Simulation summary

When interstitial iron in tetragonal rutile SnO2 (+2 charge state with 4 unpaired e⁻) is calculated with HSE06 hybrid DFT, the minimum principal value of the onsite force-constant tensor Φii of the iron atom is 6.5 eV/Å², the on-site IFC of Fe (intermediate axis) is 12.4 eV/Å² and the on-site IFC of Fe (stiffest axis) is 31.3 eV/Å².
When an iron-on-hafnium substitution in monoclinic HfO2 (#14) (-2 charge state with 4 unpaired e⁻) is calculated with r2SCAN meta-GGA, the minimum principal value of the onsite force-constant tensor Φii of the iron atom is 6.3 eV/Å², the on-site IFC of Fe (intermediate axis) is 9.4 eV/Å² and the on-site IFC of Fe (stiffest axis) is 9.7 eV/Å².